DFT results

Compound  Space group  System  Theory  Substitutional energy [eV]
LaPd2Ga  R-3m, #166  Zn-on-Ga substitution (ZnGa), 1/8 substitution  r²SCAN  0.36
ZnTe  F-43m  Sn substituting for Zn, 1 in 16  SevenNet-l3i5 (machine-learned potential)  0.95
MgCo2V2O8  C2/m, #12  Ge-on-vanadium substitution (Ge_V), 1/4 substitution  PBEsol  3.15
LaRh2Zn5  Immm, #71  In-on-Zn substitution (InZn) (9-fold site), 1/20 substitution  PBEsol  -0.04